## Sb2NbAsO10 [No. 38]
PBE0 results
calculated E_g: 3.5 eV

## MgAg [R-3m]
PBEsol results
electronic density of states near the Fermi level (within about 0.4 eV): 0.295 states/eV per atom

## zinc-blende GaBi [No. 216], titanium-for-gallium substitution, on 1 of 16 sublattice sites
PBE results
remark: doubtful
total spin moment m_s of the cell: 0.612 μ_B
highest spin magnetic moment among all atomic sites: 0.608 μ_B

## orthorhombic MgSiN2 [No. 33]
PET-OMAD-S (machine-learned potential) results
V/N: 11 A^3/atom